DFT results

bare (111)-oriented rhodium surface, surface Rh atom (bonded to 9 Rh, and to As of the adsorbate; 0.1 Å above the adsorbate-free surface's top heavy atom) beside intact adsorbed AsH3, adsorption density 1.01 nm⁻² | r2SCAN ΔSCF on r2SCAN+rVV10 geometries (remark: its lab check passed, but had no case like this; at best metastable, as a reacted form is lower) | BE(Rh 3d5/2) relative to the Fermi edge with single-line experimental calibration 307.20 eV | Rh 3d5/2 core-level shift with respect to the substrate line -0.02 eV | Rh 3d5/2 CLS in the initial-state approximation, relative to the substrate peak -0.26 eV | final-state contribution to the Rh 3d5/2 core-level shift relative to the substrate peak 0.24 eV